DFT results

Within HSE06 on HSE06+D3(BJ) geometries, an added Cl atom (bonded to 2 Hf at 2.44 to 2.74 Å with an angle of 94°; 1.0 Å into the amorphous HfO2 from the interface) at an O dangling bond (backed by two Hf) with Cl in place of the O (charge 0; 1.0 Å into the amorphous HfO2 from the interface) in a stack of single-layer WS2 with an amorphous HfO2 overlayer (remark: one small model of the interface) is found to have a net charge on Cl from ground-state IAO population analysis of -0.35 e.